Within RPBE, Cl_N at the Σ5 (210)[001] symmetrical tilt grain boundary in B1 TiN (one segregated atom for every 0.80 nm² of boundary) (remark: not checked against measurements; the solute relaxes over 1 Å off that site) is found to have a segregation energy from a substitutional site in bulk TiN (negative if bound) (most stable site) of -2.39 eV.